1. NiAl7 (No. 12): AM05 V/N 15 Å^3/atom
2. Li3Cl2At (No. 44), (001)-plane biaxial strain: -2.4%: DFT (r2SCAN) calculated lowest direct band-gap energy E_dir 3.752 eV
3. ordered Sc0.8In0.2N (No. 71): PET-OMAD-S (machine-learned potential) (remark: doubtful) direction-averaged lattice contribution to the thermal conductivity at 300 K 13.04 W m⁻¹ K⁻¹, mean κ_lat of the monoisotopic crystal at T = 300 K 13.05 W m⁻¹ K⁻¹
4. Hg3STe2 (No. 156): PET-OMat-S (machine-learned potential) enthalpy of formation -0.1 eV per atom
5. Cd2MgZn3O6 (P1): DFT (r2SCAN) calculated lowest direct band-gap energy E_dir 0.947 eV
6. Rh4ZnGe2 (P4/mmm): vdW-DF3-opt2 near-Fermi-level density of states (DOS, window half-width ≈ 0.2 eV) 0.327 states/eV per atom
7. InGaSSe (P63mc): r²SCAN+D3(BJ) V/N 25 Å^3/atom
8. Li2S (Pnma), -1.5% biaxial strain in the (100) plane: r²SCAN+D3(BJ) static εr 12
9. dihafnium sulfide (No. 194), [11-20] axis strained uniaxially by -1.2%: DFT (PBEsol) E_strain 1.493 meV atom⁻¹, longitudinal stress in uniaxial tension (+) or compression (−) -1.998 GPa
10. Mo3S5Se (Cm): r²SCAN+rVV10 average distance from the Mo site to its 6 nearest neighbors 2.452 angstrom
11. Cu3Ag (I4/mmm), on the lattice of Cu3In: DFT (PBEsol) lowest zone-center optical phonon frequency (negative if imaginary) 107.5 1/cm, 300 K lattice-scattering resistivity in the basal plane 2.699 μΩ-cm, c-axis ρe-ph at 300 K 2.556 μΩ-cm, total EPC strength λ 0.174, conduction-electron mean free path at 300 K 29.41 nm
12. germanous chloride (No. 19): HISS calculated lowest direct band-gap energy E_dir 3.775 eV
13. HfTiSn4 (I422): r²SCAN+D3(BJ)-ATM calculated energy band gap 0.0 eV
14. TaCuRhZn (I-4m2): DFT (r2SCAN) ρ_calc 12.07 g/cm3, average nearest-neighbor distance ⟨dNN⟩ 2.659 angstrom, unit-cell parameter a 4.084 angstrom, unit cell dimension c 6.811 angstrom, average distance from the Cu site to its 12 nearest neighbors 2.735 angstrom
15. In2AlGaSe4 (P1): DFT (PBEsol) Voigt–Reuss–Hill shear modulus 14.55 GPa, E_Hill 37.05 GPa, highest zone-center phonon frequency of the computed cell 365.6 1/cm, mixing energy relative to InAlSe2 and InGaSe2 in the Cc structure 1.549 meV atom⁻¹, Voigt-Reuss-Hill Poisson ratio ν_VRH 0.273, aggregate compressional wave velocity VP 3.004 km/s
16. La2Cu2Sn (Immm): BEEF-vdW enthalpy of formation -0.4 eV per atom